Computed values

compound  symmetry  method  result
Tl2InCrBr6  P21/c  r2SCAN+U+rVV10  mean atoms-in-molecules (AIM) basin volume for Tl 31.5 Å³; mean atoms-in-molecules (AIM) basin volume for In 26.0 Å³; mean atoms-in-molecules (AIM) basin volume for Cr 10.5 Å³; mean atoms-in-molecules (AIM) basin volume for Br 35.1 Å³
triclinic Mg2MnNbO6  P1  r2SCAN+U  mean atoms-in-molecules (AIM) basin volume for Mg 4.7 Å³; mean atoms-in-molecules (AIM) basin volume for Mn 8.1 Å³; mean atoms-in-molecules (AIM) basin volume for Nb 9.0 Å³; mean atoms-in-molecules (AIM) basin volume for O 13.3 Å³
orthorhombic WMn2B  Cmcm  r2SCAN meta-GGA  mean atoms-in-molecules (AIM) basin volume for W 14.5 Å³; mean atoms-in-molecules (AIM) basin volume for Mn 10.0 Å³; mean atoms-in-molecules (AIM) basin volume for B 8.9 Å³
rhombohedral Nb2V3Ge  R-3m  r2SCAN meta-GGA  mean atoms-in-molecules (AIM) basin volume for Nb 16.9 Å³; mean atoms-in-molecules (AIM) basin volume for V 12.7 Å³; mean atoms-in-molecules (AIM) basin volume for Ge 18.1 Å³